DFT results

polar orthorhombic (Pca21) HfO2 with Fe on 12.5% of the cation sites and compensating vacancies on 3.12% of the O sites (stress-free, one quasi-random Hf28Fe4O62 cell, uniform polarization reversal with the polar and spacer layers swapping roles) was studied in DFT (r2SCAN) (remark: not checked against measurements; the band's highest image may be no saddle; an electronic state is unsure; another path to the same state is lower), where its barrier height for polarization switching equals 96.5 meV per formula unit.

the polar Pca2₁ phase of HfO₂ with 6.25 cat.% Al and F on 3.12% of anion sites (σ = 0, Hf₃₀Al₂O₆₂F₂ SQS (one configuration), homogeneous P reversal through Pbcm, O anions traversing the metal planes) was studied in r2SCAN+rVV10 (remark: not checked against measurements), where its barrier height for polarization switching equals 151.7 meV per formula unit, its end-point energy difference of the switching path (final minus initial) at fixed dopant arrangement equals 6.1 meV per formula unit and its spontaneous polarization P_s (half the switched charge along c) equals 72.0 μC cm⁻².

w-GaN:Gd with Gd at 8.33% of cation sites (σ = 0, Ga₄₄Gd₄N₄₈ SQS (one configuration), homogeneous P reversal, wurtzite → h-BN-like → inverted wurtzite) was studied in DFT (r2SCAN) (remark: not checked against measurements), where its barrier height for polarization switching equals 428.7 meV per formula unit and its end-point energy difference of the switching path (final minus initial) at fixed dopant arrangement equals 0.5 meV per formula unit.

the polar Pca2₁ phase of HfO₂ with 3.12 cat.% Nb and N on 1.56% of anion sites (σ = 0, Hf₃₁NbO₆₃N SQS (one configuration), homogeneous P reversal through Pbcm, O anions traversing the metal planes) was studied in DFT (LDA) (remark: not checked against measurements), where its barrier height for polarization switching equals 156.6 meV per formula unit, its end-point energy difference of the switching path (final minus initial) at fixed dopant arrangement equals 2.7 meV per formula unit and its spontaneous polarization P_s (half the switched charge along c) equals 67.1 μC cm⁻².

calcium-doped ZrO₂ in the polar Pca2_1 phase, Ca on 3.12% of cation sites with compensating V_O on 1.56% of O sites (biaxially strained (-1%) (001) film, single Zr₃₁CaO₆₃ SQS, coherent polarization reversal, O-crossing path through Pbcm (cation planes traversed)) was studied in r2SCAN+rVV10 (remark: not checked against measurements), where its barrier height for polarization switching equals 131.7 meV per formula unit, its end-point energy difference of the switching path (final minus initial) at fixed dopant arrangement equals -0.1 meV per formula unit and its spontaneous polarization P_s (half the switched charge along c) equals 64.5 μC cm⁻².

wz-AlN:Mg,Ta with 25% Mg and 12.5% Ta as percentages of all cation sites ((0001) film with ε_xx = ε_yy = +1% in the film plane, one Al₃₀Mg₁₂Ta₆N₄₈ SQS supercell, all dipoles reversed together via the layered hexagonal structure) was studied in DFT (PBEsol) (remark: not checked against measurements), where its barrier height for polarization switching equals 133.8 meV per formula unit, its end-point energy difference of the switching path (final minus initial) at fixed dopant arrangement equals -0.5 meV per formula unit and its spontaneous polarization P_s (half the switched charge along c) equals 114.8 μC cm⁻².

Pca2₁ HfO₂ with 25% Ce on the cation sites (σ = 0, Hf₂₄Ce₈O₆₄ SQS (one configuration), homogeneous P reversal through Pbcm, O anions traversing the metal planes) was studied in DFT (r2SCAN) (remark: not checked against measurements), where its barrier height for polarization switching equals 161.3 meV per formula unit, its end-point energy difference of the switching path (final minus initial) at fixed dopant arrangement equals 1.3 meV per formula unit and its spontaneous polarization P_s (half the switched charge along c) equals 76.5 μC cm⁻².

wz-AlN:Zn,Ti with 12.5% Zn and 12.5% Ti as percentages of all cation sites (σ = 0, Al₃₆Zn₆Ti₆N₄₈ SQS (one configuration), lowest path found for P reversal of 48 f.u., no constraint on the path) was studied in HSE06 on r2SCAN+rVV10 geometries (remark: not checked against measurements), where its barrier height for polarization switching equals 73.8 meV per formula unit.